tetragonal Ga₄ZnIr₅ in P4/mmm by r2SCAN → average Bader charge of Ir -0.85 e, average Bader charge of Zn 0.64 e, average Bader charge of Ga 0.90 e
tetragonal CuRuHfSc in P4mm by r2SCAN → average Bader charge of Sc 1.52 e, average Bader charge of Hf 1.50 e, average Bader charge of Ru -1.75 e, average Bader charge of Cu -1.27 e
orthorhombic Cr₃V₁₃ in Amm2 by r2SCAN → average Bader charge of V 0.11 e, average Bader charge of Cr -0.48 e
Ba2Ca2P2S in I4/mmm by r2SCAN+rVV10 → average Bader charge of Ba 1.34 e, average Bader charge of Ca 1.43 e, average Bader charge of P -2.02 e, average Bader charge of S -1.50 e